{"compound": "monoclinic Ni6Pt2GeSi7", "space_group": "Pm", "system": "at 15 GPa", "method": "PBE", "d_max from Ni to its first coordination shell [Å]": 2.778, "relative volume variation [%]": -7.379}
{"compound": "orthorhombic nickel monosilicide", "space_group": "Pnma", "system": "-1% biaxial strain in the (001) plane", "method": "r²SCAN", "d_max from Ni to its first coordination shell [Å]": 2.693, "strain perpendicular to the (001) plane [%]": 0.880}
{"compound": "PtNi3Si4", "space_group": "Pm", "system": "-0.8% biaxial strain in the (001) plane", "method": "PBEsol", "d_max from Ni to its first coordination shell [Å]": 2.831, "strain perpendicular to the (001) plane [%]": 0.845}
{"compound": "monoclinic Fe3Ni2 intermetallic", "space_group": "C2/m", "system": "-2.4% biaxial strain in the (100) plane", "method": "PBEsol", "d_max from Ni to its first coordination shell [Å]": 2.995}
{"compound": "orthorhombic Fe3Pt4Ni5 intermetallic", "space_group": "Amm2", "system": "+4.5% biaxial strain in the (010) plane", "method": "PBEsol", "d_max from Ni to its first coordination shell [Å]": 2.896, "strain perpendicular to the (010) plane [%]": -3.062}
{"compound": "monoclinic titanium molybdenum nickel silicide (TiMo2NiSi4)", "space_group": "Pm", "system": "-1% uniaxial strain along [100]", "method": "PBE", "d_max from Ni to its first coordination shell [Å]": 2.552, "average Poisson strain [%]": 0.344}
{"compound": "monoclinic ruthenium palladium nickel silicide (RuPd2NiSi4)", "space_group": "Pm", "system": "-2.4% uniaxial strain along [100]", "method": "PBEsol", "d_max from Ni to its first coordination shell [Å]": 2.417, "average Poisson strain [%]": 1.027}
{"compound": "monoclinic ordered NiSi0.125Ge0.875", "space_group": "Pm", "system": "+0.8% biaxial strain in the (001) plane", "method": "PBEsol", "d_max from Ni to its first coordination shell [Å]": 2.871, "strain perpendicular to the (001) plane [%]": -0.860}
{"compound": "orthorhombic platinum nickel silicide (PtNiSi2)", "space_group": "Pmn21", "method": "PBEsol", "d_max from Ni to its first coordination shell [Å]": 2.793}
{"compound": "monoclinic Fe3Co2Ni2 intermetallic", "space_group": "Cm", "system": "+1.5% biaxial strain in the (010) plane", "method": "PBEsol", "d_max from Ni to its first coordination shell [Å]": 2.817, "strain perpendicular to the (010) plane [%]": -1.099}
{"compound": "orthorhombic W2PtNi intermetallic", "space_group": "Pmmm", "system": "+1.5% biaxial strain in the (001) plane", "method": "PBE", "d_max from Ni to its first coordination shell [Å]": 2.759, "strain perpendicular to the (001) plane [%]": -0.893}
{"compound": "orthorhombic dinickel silicide", "system": "+3% uniaxial strain along [100]", "method": "PBEsol", "d_max from Ni to its first coordination shell [Å]": 2.798, "average Poisson strain [%]": -0.922}
{"compound": "monoclinic PdNi5Al6 intermetallic", "space_group": "C2/m", "system": "+0.75% biaxial strain in the (010) plane", "method": "PBEsol", "d_max from Ni to its first coordination shell [Å]": 2.535, "strain perpendicular to the (010) plane [%]": -1.028}
{"compound": "monoclinic Ni3Sn4 intermetallic", "space_group": "C2/m", "system": "+1% biaxial strain in the (001) plane", "method": "PBEsol", "d_max from Ni to its first coordination shell [Å]": 2.744, "strain perpendicular to the (001) plane [%]": -0.855}
{"compound": "Ni3Sn2", "space_group": "Pnma", "system": "+1% biaxial strain in the (001) plane", "method": "PBEsol", "d_max from Ni to its first coordination shell [Å]": 2.862, "strain perpendicular to the (001) plane [%]": -0.856}
{"compound": "orthorhombic LaNiAl2 intermetallic", "space_group": "Cmmm", "system": "+0.75% biaxial strain in the (001) plane", "method": "PBEsol", "d_max from Ni to its first coordination shell [Å]": 2.534, "strain perpendicular to the (001) plane [%]": -0.571}
{"compound": "orthorhombic FePtPdNi intermetallic", "space_group": "Cmmm", "method": "PBE", "d_max from Ni to its first coordination shell [Å]": 2.816}
{"compound": "monoclinic palladium nickel silicide (PdNi7Si8)", "space_group": "Cm", "system": "-1% biaxial strain in the (001) plane", "method": "PBEsol", "d_max from Ni to its first coordination shell [Å]": 2.733, "strain perpendicular to the (001) plane [%]": 1.057}
{"compound": "monoclinic Pt2Ni2GeSi3", "space_group": "Pm", "system": "at 7.5 GPa", "method": "PBEsol", "d_max from Ni to its first coordination shell [Å]": 2.865, "relative volume variation [%]": -3.674}
{"compound": "Ru2CoNiSi8", "space_group": "Cm", "system": "-1% uniaxial strain along [001]", "method": "r²SCAN", "d_max from Ni to its first coordination shell [Å]": 2.383, "average Poisson strain [%]": 0.366}
{"compound": "orthorhombic MnFePtNi5 intermetallic", "space_group": "Immm", "system": "+2% uniaxial strain along [001]", "method": "PBEsol", "d_max from Ni to its first coordination shell [Å]": 2.545, "average Poisson strain [%]": -0.677}
{"compound": "PtPdNi2Ge4", "space_group": "Pm", "system": "-1% biaxial strain in the (001) plane", "method": "PBEsol", "d_max from Ni to its first coordination shell [Å]": 2.471, "strain perpendicular to the (001) plane [%]": 1.120}
{"compound": "orthorhombic FeCoNi2 intermetallic", "space_group": "Pmmm", "system": "-2% biaxial strain in the (001) plane", "method": "PBEsol", "d_max from Ni to its first coordination shell [Å]": 2.517, "strain perpendicular to the (001) plane [%]": 1.303}
{"compound": "orthorhombic NiAl2 intermetallic", "space_group": "Immm", "system": "-2.4% biaxial strain in the (001) plane", "method": "PBE", "d_max from Ni to its first coordination shell [Å]": 2.842, "strain perpendicular to the (001) plane [%]": 3.212}
{"compound": "monoclinic copper nickel oxide (CuNi2O3)", "space_group": "C2/m", "system": "-1.6% uniaxial strain along [001]", "method": "PBEsol", "d_max from Ni to its first coordination shell [Å]": 2.103, "average Poisson strain [%]": 0.604}
{"compound": "Ru3Ni", "space_group": "Cmc21", "system": "-3% uniaxial strain along [001]", "method": "PBE", "d_max from Ni to its first coordination shell [Å]": 2.723, "average Poisson strain [%]": 0.836}
{"compound": "monoclinic Ni4Hg3Sn3 intermetallic", "space_group": "P2/m", "system": "+0.75% biaxial strain in the (001) plane", "method": "PBE", "d_max from Ni to its first coordination shell [Å]": 3.009, "strain perpendicular to the (001) plane [%]": -0.836}
{"compound": "monoclinic Pd2Ni2AuIn5 intermetallic", "space_group": "Pm", "system": "-2% biaxial strain in the (001) plane", "method": "PBEsol", "d_max from Ni to its first coordination shell [Å]": 3.346, "strain perpendicular to the (001) plane [%]": 2.671}
{"compound": "monoclinic cobalt nickel silicide (Co3NiSi8)", "space_group": "C2/m", "system": "-1% biaxial strain in the (001) plane", "method": "PBEsol", "d_max from Ni to its first coordination shell [Å]": 2.333, "strain perpendicular to the (001) plane [%]": 1.086}
{"compound": "orthorhombic Mn7FeNi8 intermetallic", "space_group": "Fmmm", "system": "-0.5% uniaxial strain along [100]", "method": "PBE", "d_max from Ni to its first coordination shell [Å]": 3.103, "average Poisson strain [%]": 0.203}
{"compound": "monoclinic Fe2Ni5 intermetallic", "space_group": "C2/m", "system": "+4.5% biaxial strain in the (001) plane", "method": "PBEsol", "d_max from Ni to its first coordination shell [Å]": 2.627, "strain perpendicular to the (001) plane [%]": -4.713}
{"compound": "Pd2Ni2GeSi3", "space_group": "Pm", "system": "+3% biaxial strain in the (001) plane", "method": "PBEsol", "d_max from Ni to its first coordination shell [Å]": 2.933, "strain perpendicular to the (001) plane [%]": -3.392}